formula, space group, case, method, remark, principal ¹⁷O hyperfine value (smallest in size) [MHz], principal ¹⁷O hyperfine value (middle in size) [MHz], principal ¹⁷O hyperfine value (largest in size) [MHz], core-polarization part of the isotropic ¹⁷O hyperfine coupling [MHz]
monoclinic HfO2, P21/c, "Mg on Hf's site next to Ti on Hf's site, charge -1, spin 1/2, about C1 symmetry, nucleus: O with 3 Hf at 2.05 to 2.19 Å, 2.61 Å from the atom with the most spin", hybrid DFT (HSE06), this charge is never the stable one, -3.91, -4.36, -39.4, 9.82
α-Al2O3, -, "F–Zn defect pair (F_O–Zn_Al), charge +1, spin 1/2, about C1 symmetry, nucleus: O with 3 Al at 1.84 to 1.95 Å and 1 Zn at 1.91 Å, 2.78 Å from the atom with the most spin", hybrid DFT (HSE06), -, 0.17, 0.39, -15.3, 4.14